First-principles data

Compound, Space group, Functional, Remark, Refr. index, Optical birefringence, lab value
LaPO4, No. 14, revPBE+D3, "of the electrons alone, at long wavelengths", 1.89, 0.0636, "refractive index 1.84 (monazite, at 589 nm, greatest principal value)"
rhombohedral KIO3, No. 160, B3LYP, "of the electrons alone, at long wavelengths", 1.71, 0.115, "KIO3 (monoclinic): refractive index 1.832 (single crystal, at 589 nm, greatest principal value)"